| Crystal | Symmetry | Functional | Remark | Magnetic moment per atom [μ_B/atom] |
|---|---|---|---|---|
| NaH2F3 | Cmcm | PBE | - | 0.00 |
| Na3ScIr2O9 | P-3m1 | r2SCAN | - | 0.00 |
| Rb2AgMoF6 | Fm-3m | r2SCAN+U | the magnetic order is undecided | 0.30 |
| SrAu2 | Fd-3m | r2SCAN | - | 0.00 |
| Dy2CO | R-3m | r2SCAN | 4f moments left out | 0.00 |
| Ti5VGa2 | P-4m2 | PBEsol | - | 0.00 |
| Li2AuGa | F-43m | r2SCAN | - | 0.00 |
| CaCoN | P4_2/mmc | r2SCAN | - | 0.00 |
| Na2CuAs | P6_3/mmc | r2SCAN | - | 0.00 |
| arsenic(III) selenide | C2 | rev-vdW-DF2 | - | 0.00 |
| K2NaAlH6 | Fm-3m | r2SCANh | - | 0.00 |
| WMoCr2Rh6 | Amm2 | r2SCAN | - | 0.00 |
| Nb5Ir3 | P6_3/mcm | PBE | - | 0.00 |
| ReS2Br8 | C2/m | r2SCAN+rVV10 | - | 0.27 |
| Na2MnCl4 | P42/mmc | r2SCAN+U | - | 0.00 |
| Gd(SeO3)Cl | Pnma | r2SCAN | the magnetic order is undecided | 0.00 |
| U3Ru2Si4 | P-62m | r2SCAN | - | 0.00 |
| TiClF3 | P6_3/m | r2SCAN+rVV10 | - | 0.00 |
| lutetium hydride oxide | P4/nmm | r2SCAN+rVV10 | - | 0.00 |
| TiNiGa | P-62m | r2SCAN | - | 0.10 |
| Li7MgN3 | Amm2 | r2SCAN | - | 0.00 |
| LiVTc2O6 | R3 | r2SCAN | - | 0.20 |
| Sr2MnOF5 | C2/m | r2SCAN+U | the magnetic order is undecided | 0.44 |
| SrCo3Ga2 | P6/mmm | r2SCAN | - | 0.58 |